Calculated properties

## rhombohedral CN<sub>4</sub>NbTi<sub>4</sub> in R3m, no. 160
r2SCAN meta-GGA results
B<sub>0</sub>: 295 GPa

## monoclinic Al<sub>2</sub>AuRbTe<sub>4</sub> in P2/m, no. 10
HSE06 hybrid DFT results
computed min. direct gap: 2.63 eV